Computed values

| Formula | Space group | Theory | Remark | Net magnetic moment [μB per atom] |
|---|---|---|---|---|
| FeScRuO5 | P-1 | r²SCAN+U | - | 0.0 |
| Y3FeC4 | Immm | r2SCAN | - | 0.0 |
| MnTiN2 | P3m1 | r2SCAN | - | 0.0 |
| Ti3Cu3Sb4 | P63/mmc | r²SCAN+rVV10 | - | 0.0 |
| Cs9SrW5TcO24 | P1 | HSE06 | - | 0.0 |
| MgBeH4 | I41/a | r2SCAN | - | 0.0 |
| NiIr2Cu | P4mm | r2SCAN | the magnetic order is undecided | 0.1 |
| ordered Ta0.5Nb0.5Os4 | Amm2 | r2SCAN | - | 0.0 |
| MgTaSbO6 | Pbcn | r²SCAN+rVV10 | - | 0.0 |
| Au5Ge3F | P-62m | r2SCAN | - | 0.0 |
| ordered ZnGa0.5Al0.5SbSe | P21 | r²SCAN+rVV10 | - | 0.0 |
| Hf2Zr2Mo3Mn5 | P-6m2 | r2SCAN | - | 0.0 |
| Nb4B | P42/mnm | r2SCAN | - | 0.0 |
| ScZrF7 | P21 | r²SCAN+rVV10 | - | 0.0 |
| Co2GaTaS6 | P-3m1 | r²SCAN+rVV10 | - | 0.0 |
| RbFeMoO5 | P21 | r2SCAN | - | 0.0 |